With HSE, we obtain for Al3In2As4Sb (space group Imm2) a calculated energy gap of 1.45 eV.
With GGA-PBEsol, we obtain for intermetallic InBi (space group P2/m) (42% unlike-species pairs, P2/m ordering) a calculated energy gap of 0.00 eV.
With PBEsol+DMFT, we obtain for TaTiSTe3 (space group P3m1) a calculated energy gap of 0.00 eV.
With r²SCAN, we obtain for intermetallic Nb3IrPdIn3 (space group P-6) a calculated energy gap of 0.00 eV.
With DFT-LDA, we obtain for Ga2Ag2SeTe3 (space group Fmm2) a calculated energy gap of 0.00 eV.
With HSE, we obtain for RhNi2Cu2Al5 (space group P4mm) (-0.5% biaxial strain in the (001) plane) a calculated energy gap of 0.00 eV.
Calculations on In2B4PSb5 (space group Cm) with HSE yield a calculated energy gap of 0.00 eV.
With r²SCAN, we obtain for titanium manganese selenide (Ti4MnSe8) (space group C2/m) a calculated energy gap of 0.00 eV.
Calculations on Fr4ZnP2 (space group R-3m) (on the lattice of Fr4CdP2) with HSE yield a calculated energy gap of 0.79 eV.
Calculations on intermetallic FeCo2Ga4 (space group I4/mmm) (+1.2% biaxial strain parallel to (001)) with r²SCAN (remark: doubtful) yield a calculated energy gap of 0.00 eV.
Calculations on C2H8ClNOSi (space group P-1) with B3PW91 yield a calculated energy gap of 7.10 eV.
Calculations on cotunnite HfO2 (space group Pnma) (-1.5% biaxial strain parallel to (001)) with r²SCAN yield a calculated energy gap of 3.91 eV. Experiment gives unstrained HfO2 (phase not stated) a band gap of 5.8 eV (approximate value).